Simulation summary

Within hybrid DFT (HSE06), the (001) surface of RuGa2 (Fddd) (13.0 Å film) (remark: doubtful) is found to have a work function φ of 4.27 eV. The (100) face of tetragonal ZrCoGe (P4/nmm) (film thickness 9.5 Å) was studied in DFT-PBEsol, where its work function φ equals 3.88 eV. Within DFT-PBEsol, a thin (100)-oriented layer of Y2Pd2In (approximately 8 Å thick, with Ge on the outermost Pd sites) is found to have a work function φ of 3.52 eV. The (100) surface of Cu3InSe4 (I-42m) (14.0 Å film) was studied in hybrid DFT (HSE06), where its work function φ equals 5.32 eV. Within vdW-DF3-opt2, the (110) face of tetragonal Mg4Rh5Ge (P4/mmm) (film thickness 8.6 Å) is found to have a work function φ of 4.59 eV. A thin (100)-oriented layer of HfAgZn (~8 Å thick, indexed on the ordered crystal's axes, outermost Ag replaced by Cu) was studied in vdW-DF2, where its work function φ equals 4.22 eV. Within DFT-PBEsol, the (010) face of orthorhombic CrPdAs (Pnma) (film thickness 3.8 Å) is found to have a work function φ of 4.66 eV. Within BEEF-vdW, a thin (100)-oriented layer of RuIn3 (approximately 7 Å thick, with Ga on the outermost In sites) is found to have a work function φ of 4.29 eV. The (110) face of orthorhombic Ni2AgCu5 (Pmm2) (film thickness 8.3 Å) was studied in r2SCAN+rVV10, where its work function φ equals 4.91 eV. Within DFT-PBEsol, the (111) face of L12 TiRh3 (film thickness 13.2 Å) is found to have a work function φ of 4.79 eV. The (101) face of tetragonal BaRuP (P4/nmm) (film thickness 7.4 Å) was studied in DFT-PBEsol, where its work function φ equals 2.99 eV. Within r2SCAN+SOC, the (100) surface of W2Mo (I4/mmm) (11.0 Å film) is found to have a work function φ of 4.02 eV. The (110) face of cubic AuSb (Fm-3m) (film thickness 10.0 Å) was studied in r2SCAN+SOC, where its work function φ equals 4.76 eV. Within DFT-PBEsol, the (010) surface of RuInO4 (P2/c) (11.4 Å film) (remark: not the ground state; doubtful) is found to have a work function φ of 5.39 eV. A thin (001)-oriented layer of Sc4TiSb5 (around 14 Å thick, {100} surface in the parent cubic setting, substitutional Y on the outermost Sc sites) was studied in v2-sregTM, where its work function φ equals 4.01 eV. Within HSE12s, the (010) face of monoclinic Au6Ag5Sn (C2/m) (film thickness 13.1 Å) is found to have a work function φ of 4.38 eV. Within hybrid DFT (HSE06), the (100) face of tetragonal Zr2AuGe2 (P4/mbm) (film thickness 6.8 Å) is found to have a work function φ of 3.42 eV. Within DFT-PBEsol, the (110) face of cubic TiRuFeGe (F-43m) (film thickness 8.3 Å) is found to have a work function φ of 4.43 eV. Within r2SCAN+rVV10, a two-dimensional (2D) nanosheet of trigonal MnSeTe (P3m1) (3 layers thick) (remark: doubtful) is found to have a work function φ of 4.88 eV. The (10-11) face of trigonal Mg6Pt2Ag (P-3m1) (film thickness 7.2 Å) was studied in hybrid DFT (HSE06), where its work function φ equals 3.48 eV. Within DFT-PBEsol, the (010) face of orthorhombic Sc2PtPdGa4 (Amm2) (film thickness 8.4 Å) is found to have a work function φ of 4.40 eV. The (11-20) face of hexagonal Sc2SbTe (P63/mmc) (film thickness 8.2 Å) was studied in hybrid DFT (HSE06), where its work function φ equals 3.86 eV. The (001) surface of ScRhAs (Pnma) (11.2 Å film) was studied in DFT (r2SCAN), where its work function φ equals 3.45 eV. The (10-10) surface of Zr6CO2 (P-31m) (19.5 Å film) was studied in DFT (LDA), where its work function φ equals 3.32 eV. The (010) surface of TaV2N (C2/m) (8.7 Å film) was studied in MVS, where its work function φ equals 4.48 eV. The (110) surface of ScRhPtZn (F-43m) (8.8 Å film) was studied in vdW-DF2, where its work function φ equals 4.52 eV. Within hybrid DFT (HSE06), the (11-20) face of rhombohedral ordered In0.5Ga0.5S0.25Te0.75 (R3m) (film thickness 10.4 Å) is found to have a work function φ of 4.45 eV. Within HSEsol+SOC, the (010) face of orthorhombic NbCuSn (Pnma) (film thickness 3.9 Å) is found to have a work function φ of 4.49 eV. Within DFT (r2SCAN), the (11-20) face of trigonal NiCuSb2 (P-3m1) (film thickness 6.1 Å) is found to have a work function φ of 4.71 eV. The (100) face of tetragonal RuPd2NiGe2 (P42/nmc) (film thickness 7.3 Å) was studied in DFT (r2SCAN), where its work function φ equals 4.62 eV. The (11-20) face of hexagonal Ba4Rh2AuZn (P-6m2) (film thickness 11.3 Å) was studied in DFT (LDA), where its work function φ equals 1.83 eV. Neutral V_Se (site 4 of 4) in a sheet of ordered Hf0.75Ti0.25Se2 (36 atoms/cell) was studied in WC, where its work function φ equals 4.97 eV.